Computed values

* SiO2/4H-SiC structure (polar faces) after nitridation, Si atom (bonded to 1 H at 1.47 Å, 3 O at 1.71 to 1.75 Å and 1 N at 1.89 Å; bonded to the added H; 2.4 Å into the amorphous SiO2 from the interface at the Si face (0001) of 4H-SiC) at interstitial H (charge -1; 2.1 Å into the amorphous SiO2 from the interface at the Si face (0001) of 4H-SiC) in a stack: HSE06 ΔSCF (remark: atoms' shifts narrowly missed their lab check; one small model of the interface; the frozen core made Si's shifts 12% too large in test molecules) core-level Si 2p binding-energy shift (relative to the same atom without the defect) -1.98 eV
* SiO2 on Si(001), Si atom (bonded to 1 F at 1.58 Å and 3 O at 1.60 to 1.63 Å; bonded to the added F; 1.9 Å into the amorphous SiO2 from the interface) at a regular Si-Si bond with added 2 F (charge 0; 1.1 Å into the amorphous SiO2 from the interface) in a stack: r²SCAN ΔSCF on HSE06 geometries (remark: atoms' shifts narrowly missed their lab check; one small model of the interface; atoms move off their sites; the frozen core made Si's shifts 12% too large in test molecules) core-level Si 2p binding-energy shift (relative to the same atom without the defect) 1.38 eV
* Si4O5N2 on (001)-oriented Si, Si atom (bonded to 1 N at 1.87 Å and 3 Si at 2.42 to 2.45 Å; bonded to the added N; 1.8 Å into the Si from the interface) at a Si dangling bond (backed by three Si, a centre of the Pb family) with N in place of the Si (charge 0; 0.8 Å into the Si from the interface) in a stack: r²SCAN ΔSCF on HSE06 geometries (remark: atoms' shifts narrowly missed their lab check; one small model of the interface; the frozen core made Si's shifts 12% too large in test molecules) core-level Si 2p binding-energy shift (relative to the same atom without the defect) 1.08 eV
* HfO2/SiO2/Si0.5Ge0.5(001) (channel strained to Si), Si atom (bonded to 1 O at 1.70 Å, 1 Si at 2.42 Å and 1 Ge at 2.47 Å; 0.0 Å from the defect's centre; at the Si0.5Ge0.5/SiO2 interface at the channel's lower face) at a Si dangling bond (backed by one Ge, one O and one Si) (charge -1; at the Si0.5Ge0.5/SiO2 interface at the channel's lower face) in a stack: HSE06 ΔSCF (remark: atoms' shifts narrowly missed their lab check; one small model of the interface; the alloy is an ordered stand-in; the frozen core made Si's shifts 12% too large in test molecules) core-level Si 2p binding-energy shift (relative to the same atom without the defect) -1.50 eV
* cubic Y2O3, substitutional Si on the Y site complexed with substitutional F on the O site, charge +2, on the Y site with 6 O at 2.25 to 2.33 Å, atom: Si with 4 O at 1.68 to 1.69 Å, part of the defect: r²SCAN ΔSCF (remark: such values missed their lab check; the frozen core may make Si's shifts 10 to 20% too large) core-level Si 2p binding-energy shift (relative to Si on Y's site at charge +1) 0.23 eV, initial-state part of the Si 2p shift (relative to Si on Y's site at charge +1) 0.22 eV, final-state (screening) part of the Si 2p shift (relative to Si on Y's site at charge +1) 0.01 eV
* InP, substitutional Si on the In site complexed with substitutional Mg on the In site, charge 0, atom: Si with 4 P at 2.27 to 2.30 Å, part of the defect: HSE06 ΔSCF on r²SCAN geometries (remark: such values missed their lab check; one k-point can split like atoms by about 0.3 eV; the frozen core may make Si's shifts 10 to 20% too large) core-level Si 2p binding-energy shift (relative to Si on In's site at charge +1) -0.29 eV
* 4H-SiC, substitutional Cl on the C site complexed with substitutional Al on the Si site, 4H polytype, charge 0, on the Si site with 4 C at 1.89 to 1.90 Å and the C site with 4 Si at 1.88 to 1.90 Å, atom: Si with 3 C at 1.85 Å and 3 Si at 2.48 to 2.50 Å, 2.6 Å from the defect: PBEsol ΔSCF on r²SCAN geometries (remark: such values missed their lab check; the frozen core may make Si's shifts 10 to 20% too large) core-level Si 2p binding-energy shift (relative to the same site in the perfect crystal) -0.97 eV, core-level Si 2p binding-energy shift (relative to the mean over Si's sites in the perfect crystal) -0.99 eV